Simulation summary

crystal  system  theory  remark  log10 of the forward rate constant in s⁻¹ at 200 °C  log10 of the forward rate constant in s⁻¹ at 300 °C  log10 of the forward rate constant in s⁻¹ at 400 °C  common logarithm of the rate constant of the back reaction in s⁻¹ per site, at 300 °C and unit coverages
CH₃CH₂OH* → CH₂CH₂OH* + H* step on the (111) facet of Rh precovered with 1.3 hfac per nm²  1.57 nm² cell, hfac: hexafluoroacetylacetonate  harmonic transition-state theory on optB88-vdW//rev-vdW-DF2  the same calculation in rev-vdW-DF2 missed its lab check on clean surfaces' barriers  5.3  6.5  7.3  7.5